ZnSiO3 (R3c) was studied in MACE-MPA-0 (machine-learned potential), where its elastic constant C44 equals 110.1 GPa, its Poisson's ratio (Voigt–Reuss–Hill average) equals 0.264, its polycrystalline longitudinal sound velocity equals 8.535 km/s, its speed of sound (shear waves, polycrystal) equals 4.835 km/s and its Debye temperature from elastic constants equals 777.4 K.
Within SG4, MgHg4Zn2Te7 (Imm2) is found to have an average volume per atom of 32.4 Å^3/atom.
C5Cl3MnO5Sn (P21/c) ((001) in-plane biaxial strain of +2%) was studied in rVV10, where its strain energy E_s equals 0.969 meV per atom and its ⟨σ_∥⟩ (tension positive) equals 0.373 GPa.
Ti2Cu3 (I4/mmm) ((001) in-plane biaxial strain of -0.5%) was studied in HISS (remark: doubtful: the cells may be in different spin or electronic states, so their differences needn't come from the stated change), where its electronic DOS in a window of about ±0.2 eV centered on the Fermi energy equals 0.376 states/eV per atom, its spin polarization near the Fermi level equals -6.73 % and its maximum local spin moment equals 0.710 μ_B.
Pt2CuZn (Cmmm) was studied in PBEsol, where its polycrystalline longitudinal sound velocity equals 4.410 km/s, its speed of sound (shear waves, polycrystal) equals 2.099 km/s and its Debye temperature from elastic constants equals 294.6 K.
K2TaNbO6 (Fm-3m) was studied in HSE06, where its calculated band-gap energy equals 3.13 eV. Experimentally, KTa0.5Nb0.5O3 (alloy) has a band gap of 3.6 eV.
Ta2HfS4Te2 (P3m1) was studied in rev-vdW-DF2, where its electronic DOS in a window of about ±0.2 eV centered on the Fermi energy equals 0.848 states/eV per atom.
Within rVV10, Ta2Sn2S7Se (P3m1) is found to have an average volume per atom of 22.1 Å^3/atom.